Computed values

Compound, Symmetry, Case, Method, Remark, E_vac − E_VBM [eV], expt.
Mg3ZnO4, P4/mmm, "(110) surface, 6.3 Å film", r2SCAN+D4, -, 4.89, -
Na3As-type sodium antimonide, -, "(0001) facet, 9.5 Å thick layer", DFT (PBE), -, 2.87, "Na3Sb (P63/mmc): ionisation energy 3.1 eV (film, effective photoemission threshold of photocathode)"
trigonal GaAlAs₂, P3m1, "(112̄0) facet, 10.0 Å thick layer", r2SCAN meta-GGA, -, 5.56, -
monoclinic InSb₃Se₃Te₃, Cm, "sheet, 1L", DFT-LDA, doubtful, 5.58, -
tetragonal Al₅P₂As₃, I4̄m2, "(1 0 0) facet, 4.0 Å thick layer", DFT (PBEsol), -, 5.70, -
CuPt-ordered InGaAs₂, -, "(112̄0) facet, 10.4 Å thick layer", PBE+D3(BJ), -, 4.87, -
molybdenum trioxide-II, P2₁/m, "sheet, 3 layers thick", r2SCAN meta-GGA, -, 8.86, MoO3 (Pnma): ionisation energy 9.5 eV
orthorhombic MgNiF₄, Cmmm, "(1 0 0) facet, 13.2 Å thick layer", DFT (PBE), -, 7.04, -
tetragonal zirconia (ZrO₂), P4₂/nmc, "(1 0 0) facet, 9.0 Å thick layer", DFT (PBEsol), -, 5.15, -
HfPtSe₂Te₂, -, sheet, rev-vdW-DF2, "doubtful: the cells may differ in a second way, such as a distortion that only some of them made, so their differences needn't come from the stated change", 4.68, -
GeSc2Te4, I-4m2, "(100) surface, 5.9 Å film", DFT-LDA, -, 5.28, -
InGaZnO4, R3m, "(11-20) surface, 8.2 Å film", r2SCAN meta-GGA, -, 6.22, -
orthorhombic distrontium silicide, Pnma, "(0 1 0) facet, 10.3 Å thick layer", DFT (PBEsol), -, 2.63, -
orthorhombic Sb₄Se₅S, Pmn2₁, "sheet, 1L", revPBE+D3, doubtful, 5.24, -
α-SnS, Pnma, "(110) surface, 5.7 Å film", HSEsol, -, 5.77, "SnS (Pnma): ionisation energy 4.71 eV (single crystal, 300 K, XPS)"
zincblende gallium nitride, F4̄3m, "(1 1 0) facet, 4.9 Å thick layer", HSE06@PBE, -, 6.46, GaN (P63mc): ionisation energy 7.5 eV (p-type; sum of electron affinity and band gap)